[PET-OMat-S (machine-learned potential)] Pt₈Cu (space group I4/mmm): compression modulus = 229 GPa
[HISS] (11-20)-oriented ordered Cd₀.₂₅Zn₀.₇₅S surface (space group R3m), t_film = 5.8 Å: ionisation energy = 7.08 eV
[HSE06 hybrid DFT] LaAuOS (space group Cmme), neutral Ar interstitial, 32-atom cell, from the pure elements (remark: doubtful: it includes the strain energy of another functional's geometry): defect formation energy = 4.27 eV
[HSE06 hybrid DFT] InNbO4 (space group P2/c), Ir substituting for Nb, 1 in 4: substitutional energy = 8.37 eV
[HSE06 hybrid DFT] CuHfP₂ (space group P4/nmm): calculated energy band gap = 0.00 eV
[r2SCAN meta-GGA] AlGaSiO₅ (space group Cmc2₁): low-frequency dielectric constant = 13.2
[BEEF-vdW] Mo₂RuNi, slab cut parallel to the (100) plane, ~8 Å thick ({110} of the parent tetragonal lattice): density of states N(E) averaged over approximately E_F ± 0.2 eV = 0.916 states/eV per atom
[r2SCAN+SOC] A15 Nb₃Ir, substitutional antimony impurity at the iridium site, sublattice concentration 1/8: substitutional energy = 1.25 eV